TaCo (P4/nmm)
functional: HSEsol
net magnetization: 0.73 μB/atom